Task: estimate the PBE+D3(BJ) result for MoReTe8W2 [#6] (-0.8% strain applied along the [100] axis).
Answer: lattice constant a 6.245 Å, lattice constant b 3.454 Å, cell length c 13.65 Å, crystal density 9.455 g/cm³, average nearest-neighbor distance 2.718 Å and shortest center-to-vertex distance in the W coordination polyhedron 2.711 Å

Q: What does GGA-PBEsol give for AgBaGeLiSe4 [#82] (+2% strain applied along the [001] axis)?
A: The lattice constant a is 6.965 Å, the cell length c is 8.438 Å, the crystal density is 5.198 g/cm³, the average nearest-neighbor distance is 2.547 Å, the shortest center-to-vertex distance in the Se coordination polyhedron is 2.366 Å and the maximum distance from Se to its first-shell neighbors is 2.661 Å.

Q: What does GGA-PBEsol give for Al2La3O9Ti [#123]?
A: The lattice constant a is 3.830 Å, the cell length c is 11.49 Å, the crystal density is 6.527 g/cm³, the average nearest-neighbor distance is 2.053 Å, the shortest center-to-vertex distance in the Al coordination polyhedron is 1.867 Å and the maximum distance from Al to its first-shell neighbors is 1.915 Å.

Task: estimate the r2SCAN meta-GGA result for Cu2S4SnZn [#121] (+0.8% strain applied along the [001] axis).
Answer: lattice constant a 5.386 Å, cell length c 10.94 Å, crystal density 4.598 g/cm³, average nearest-neighbor distance 2.322 Å, shortest center-to-vertex distance in the S coordination polyhedron 2.298 Å and maximum distance from S to its first-shell neighbors 2.439 Å
Measurements on unstrained Cu2S4SnZn (kesterite, I-42m) find a = 5.427, c = 10.848 Å (powder, X-ray diffraction) and a density of 4.54 g/cm³ (powder, measured density, not X-ray, direct density measurement).

Task: estimate the GGA-PBE result for C2N4Nb3Ta3 [#6].
Answer: lattice constant a 5.223 Å, lattice constant b 5.868 Å, cell length c 5.300 Å, crystal density 10.59 g/cm³, average nearest-neighbor distance 2.100 Å and β (conventional cell) 119.5 deg

Q: What does GGA-PBE give for FeNbO6Pb2 [#123] (remark: not the ground state)?
A: The lattice constant a is 3.988 Å, the cell length c is 8.203 Å, the crystal density is 8.391 g/cm³, the average nearest-neighbor distance is 2.131 Å, the shortest center-to-vertex distance in the Fe coordination polyhedron is 1.994 Å and the maximum distance from Fe to its first-shell neighbors is 2.110 Å.
Experiment gives PbNb0.5Fe0.5O3 (alloy, rhombohedral perovskite, R3m) a density of 8.47 g/cm³ (ceramic, 298 K, X-ray density, X-ray diffraction).

Task: estimate the GGA-PBE result for AlGaIn2P4 [#160] (-2.4% strain applied along the [11-20] axis).
Answer: lattice constant a 4.050 Å, cell length c 39.96 Å, crystal density 4.017 g/cm³, average nearest-neighbor distance 2.421 Å, shortest center-to-vertex distance in the In coordination polyhedron 2.513 Å and maximum distance from In to its first-shell neighbors 2.578 Å

Q: What does GGA-PBEsol give for CaMnSSe [#8]?
A: The lattice constant a is 6.768 Å, the lattice constant b is 3.879 Å, the cell length c is 6.670 Å, the crystal density is 4.158 g/cm³, the average nearest-neighbor distance is 2.665 Å and the β (conventional cell) is 110.0 deg.